Calculated properties

Q: What does DFT-r2SCAN give for tetragonal WRh<sub>8</sub> (space group I4/mmm)?
A: The λ at the reflectance dip is 580 nm and the dip reflectance is 72 %.